Simulation summary

Compound & Space group & System & Theory & Remark & A$_{iso}$(¹⁷⁷Hf) [MHz] & ¹⁷⁷Hf anisotropic hyperfine parameter b (A∥ = a + 2b) [MHz] \\
\hline
monoclinic HfO2 & P21/c & La on Hf's site next to Ta on Hf's site, charge +1, spin 1/2, about C1 symmetry, nucleus: Hf with 7 O at 2.00 to 2.42 Å, 2.09 Å from the atom with the most spin & r2SCAN on HSE06 geometries & the isotropic part lacks core polarization & -21.0 & -1.00 \\